Calculated properties

When a cubic barium fluoride (110)/titanium dioxide (110) [P42/mnm] heterostructure is calculated with r2SCAN+rVV10 with HSE06 band edges, the valence band step from the substrate to the film is -1.65 eV and the conduction band step from the substrate to the film is 3.81 eV.
We ran r2SCAN+rVV10 with HSE06 band edges on a hexagonal InGaO3(0001)/hexagonal tungsten disulfide (0001) heterostructure and found that its valence band step from the substrate to the film is -3.93 eV and its conduction band step from the substrate to the film is -2.14 eV.
We ran r2SCAN+rVV10 with HSE06 band edges on cubic indium arsenide (100) with an orthorhombic zirconium digermanide (010) overlayer (remark: this method failed a lab check: a barrier's change between two metals on one substrate) and found that its electron injection barrier is -0.0969 eV and its hole injection barrier is 0.388 eV.
We ran r2SCAN+rVV10 on trigonal hafnium disulfide (0001) grown on cubic lead selenide (100) and found that its W_sep is 0.355 J m⁻², its shortest distance across the interface is 3.45 Å and its dipole-induced potential shift at the interface is 0.579 eV.
When Fm-3m ZrN(100) on Pm-3m ZrRu(100), fit 2 is calculated with r2SCAN+rVV10, the W_sep is 3.22 J m⁻², the shortest distance across the interface is 2.16 Å and the ΔΦ (film relative to the substrate) is -1.88 eV.
We ran r2SCAN+rVV10 on Au(111) on Sr-ended SrHfO3(101) (orthorhombic perovskite structure) and found that its interface distance d_int is 2.57 Å.
We ran r2SCAN+rVV10 on cubic potassium(110) grown on cubic aluminum phosphide (110) (remark: this method failed a lab check: work of separation) and found that its W_sep is 0.703 J m⁻².
When tetragonal dizirconium silicide (101) grown on tetragonal zinc gallium selenide (100) is calculated with r2SCAN+rVV10, the shortest distance across the interface is 2.41 Å and the dipole-induced potential shift at the interface is -1.91 eV.